DFT results

The (0001) surface of Cr2AlC MAX phase [P63/mmc] (ending in Al over Cr) was studied in DFT (r2SCAN), where its WF equals 4.3 eV. Within DFT (r2SCAN), a random alloy of YGdO3 [Ia-3] is found to have a mixing energy of 1.9 meV per atom, a mixing enthalpy interaction parameter of 0.019 eV per shared site, a net spin moment m$_s$ of 0.00 μ_B/atom, a density of 6.37 g/cm^3 and an excess volume over the linear Vegard interpolation between end members of 0.0 %. A neutral sodium monovacancy (VNa) in Na$_2$CuGaF$_7$ [#15] (lattice site 4e, (x, y, z) = (0, 0.23, 0.25), at the Na-rich chemical potential) was studied in DFT (r2SCAN), where its energy of formation with atoms fixed at their unrelaxed positions equals 5.11 eV. Within hybrid DFT (HSE06), substitutional fluorine on the sulfur site (FS) in Er$_3$CuSnS$_7$ [#173] (on the 6c site with fractional coordinates (0.12, 0.26, 0.59)) (remark: 4f levels left out) is found to have an E(−/+) - E$_{VBM}$ of 1.97 eV and an E$_{CBM}$ - E(−/+) of 0.52 eV. Within r²SCAN with HSE06 band edges, interstitial Si in high-pressure clinoenstatite (MgSiO3) [C2/c] is found to have a zero-phonon transition energy for hole capture by the q = +2 defect of 3.51 eV and a lattice relaxation energy for hole capture by the +2 charge state of 2.70 eV. Within r²SCAN with HSE06 band edges, antisite sulfur on the selenium sublattice (SSe) in Mg$_2$Zn$_3$SeS$_4$ [#119] (at the chemical potential limit most favorable to the defect) (remark: Its formation energy is below zero at every Fermi level, so either the crystal takes up this defect in bulk, or a competing phase that would limit it isn't listed) is found to have an E$_{form}$ (E$_F$ at midgap) of -0.19 eV. NiIr$_2$F$_9$ [#150] was studied in DFT (r2SCAN), where its average volume per atom equals 13 Å3/atom. Substitutional aluminum on the gallium site next to substitutional nitrogen on the oxygen site (AlGa–NO) in beta-gallium oxide [#12] was studied in DFT (r2SCAN) (remark: Al_Ga–N_O(+4) has rearranged away from the named sites; the host may rearrange around Al_Ga–N_O(+4)), where its binding energy E$_b$ for $\mathrm{Al_{Ga}}$ (q = 0) + $\mathrm{N_{O}}$ (q = +4) -> ($\mathrm{Al_{Ga}}$–$\mathrm{N_{O}}$) (q = +4) (isolated defects minus complex) equals -0.06 eV. Substitutional chlorine on the oxygen site next to an oxygen monovacancy (ClO–VO) in ZnO (zinc oxide) was studied in hybrid DFT (HSE06), where its binding energy E$_b$ for p-type limit, E$_F$ = E$_v$ (isolated defects minus complex) equals -0.78 eV, its binding energy E$_b$ for E$_F$ = E$_v$ + E$_g$/2 (isolated defects minus complex) equals -0.63 eV, its binding energy E$_b$ for n-type limit, E$_F$ = E$_c$ (isolated defects minus complex) equals 0.10 eV and its binding energy E$_b$ for neutral defects (isolated defects minus complex) equals 0.10 eV. Substitutional magnesium on the copper site (MgCu) in Cu$_2$Al$_2$Te$_3$Se [#5] (at the chemical potential limit most favorable to the defect) was studied in r²SCAN+rVV10 with HSE06 band edges, where its E$_{form}$ (E$_F$ at midgap) equals 1.26 eV. Substitutional magnesium on the aluminum site (MgAl) in rhombohedral aluminum fluoride was studied in hybrid DFT (HSE06) (remark: further charges may be stable), where its PL band width W(300 K) for electron capture by the 0 state equals 1.06 eV. a (11$\bar{2}$0)-oriented Y$_3$CuSiS$_7$ surface [#173] (terminated by Y over YS, from the bulk band edges) was studied in DFT (r2SCAN), where its CBM depth below vacuum equals 2.5 eV.